Computed values

The (10$\bar{1}$0) surface plane of Li$_{8}$GeO$_{6}$ in P6$_{3}$cm was studied in r2SCAN, where its E$_{ad}$ (intact CH$_{4}$, r2SCAN) equals -0.15 eV.
Within r2SCAN, the (201) surface of Th2Pt2In in P4/mbm is found to have an E$_{ad}$ (intact CH$_{4}$, r2SCAN) of -0.21 eV.
The (001) surface of SnIr2Te2S in P21/c was studied in r2SCAN, where its E$_{ad}$ (intact CH$_{4}$, r2SCAN) equals -0.13 eV.
Within r2SCAN, the (121) surface of YAlO3 in Pnma is found to have an E$_{ad}$ (intact CH$_{4}$, r2SCAN) of -0.16 eV.